r2SCAN+rVV10 predicts that a surface Rh atom (bonded to 9 Rh, and to 2 C of the adsorbate; 0.2 Å above the adsorbate-free surface's top heavy atom; one of 2 alike) beside reacted dicobalt hexacarbonyl tert-butylacetylene (split into C10H10Co2O4 (on Rh) and 2 × CO (on Rh)) on adsorbate-free Rh(111) (coverage 1.01 per nm²) (remark: other products may be lower) has a shortest Rh–Rh bond length of 2.66 Å, a longest Rh–Rh bond of 2.78 Å and a Rh(surface)-C(adsorbate) bond distance of 2.12 Å.